Computed values

At the hybrid DFT (HSE06) level, Hf2 N3 Ru1 (Immm) shows a formation energy from the elements of -1.13 eV/atom.
According to OFR2, Hf1 In1 Se2 (R$\bar{3}$m) (remark: doubtful: it includes the strain energy of another functional's geometry) has a formation energy from the elements of -1.00 eV/atom.